First-principles data

HgMgSe2 (space group Pmc21), (001)-plane biaxial strain: +3.6%, cell clamped out of plane / DFT-PBEsol / lowest zone-center optical phonon frequency (negative if imaginary): 24.19 cm-1
LaTiBiO6 (space group P312) / TASK / calculated min. direct gap: 2.966 eV
Cr3B4 (space group Immm) / MVS / density of states within about 0.2 eV of the Fermi energy: 0.669 states/eV per atom
Ta3Pd2 (space group I4/mmm) / DFT-HSE06 / mean atomic volume: 16.7 A^3/atom
GaGe (space group Cmc21) / PET-OMAD-S (machine-learned potential) / E_f: 0.05 eV per atom
K3LuBrCl5 (space group P1) / DFT-HSE06 / calculated VBM–CBM gap: 6.14 eV
RaMgPH (space group P3m1) / PET-MAD-S 1.6 (machine-learned potential) (remark: without LO-TO splitting) / maximum zone-center phonon frequency (no LO-TO splitting): 1045 cm-1
MgIr2Ga (space group P4/mmm), -0.75% biaxial strain in the (100) plane / DFT-HSE06 / calculated VBM–CBM gap: 0.00 eV
HfVInN (space group P-3m1) / DFT-r2SCAN / ab-plane electron-phonon resistivity at 300 K: 34.10 uOhm cm / 300 K lattice-scattering resistivity along c: 130.0 uOhm cm / electron-phonon interaction constant lambda: 0.439 / electron mean free path at 300 K: 4.858 nm
MnNiCu2 (space group I4/mmm) / DFT-PBEsol / K_0: 171 GPa
Cs2ZrSe3 (space group Cmcm) / DFT-r2SCAN / calculated VBM–CBM gap: 1.76 eV
VH4O2Br2 (space group C2/m) / DFT-PBEsol (remark: not the ground state) / mean atomic volume: 15.1 A^3/atom
Li3TaSSe3 (space group R3m) / DFT-r2SCAN (remark: doubtful) / electron effective mass m*: 1.71 m0
CaAuZn2Ge (space group I4mm) / HSE12s (remark: without LO-TO splitting) / maximum zone-center phonon frequency (no LO-TO splitting): 216 cm-1
Ga3N2P (space group I-4m2) / DFT-r2SCAN / lowest zone-center optical phonon frequency (negative if imaginary): 120.4 cm-1
Sr2TaNbF14 (space group Pm), (001) plane strained biaxially by +0.75% / DFT-r2SCAN / cell length a: 4.910 Å / lattice parameter b: 7.270 Å / unit-cell edge length c: 6.678 Å / calculated density: 4.995 g/cc / mean nearest-neighbour distance: 2.014 Å / minimum distance from Ta to its nearest neighbors: 1.916 Å